Compound	Case	Theory	Remark	Result
amorphous In-Zn oxide (In:Zn = 2:1)	O atom (bonded to 3 In and 1 Zn; 3.62 Å from the defect) at an O vacancy (charge 0; the missing O was bonded to 3 In; nearest metals In at 1.9 Å, In at 2.0 Å, In at 2.5 Å, Zn at 3.0 Å and Zn at 3.1 Å)	LAK on r2SCAN geometries	such values missed their lab check; a learned potential made the glass	NQCC C_Q for ¹⁷O 3.45 MHz
amorphous In-Ga oxide (In:Ga = 3:1)	O atom (bonded to 4 In; 3.74 Å from the defect) at interstitial H (charge +1; as a hydroxyl; nearest metals In at 2.6 Å, In at 2.6 Å, In at 2.6 Å, In at 2.8 Å and In at 3.2 Å)	r2SCAN	such values missed their lab check; a learned potential made the glass; includes a lasting rearrangement of the glass	NQCC C_Q for ¹⁷O 1.06 MHz; quadrupolar asymmetry parameter ηQ 0.47